DFT results

According to rev-vdW-DF2, H2O adsorbed on Si-terminated IrSi(011) (axes b < a < c) precovered with 5.1 OH per nm² (1.57 nm² of surface per periodic cell) has a net Bader charge on the adsorbate of 0.04 e, a work function change on adsorption of -0.08 eV and a highest harmonic wavenumber of the adsorbate of 3494 cm-1.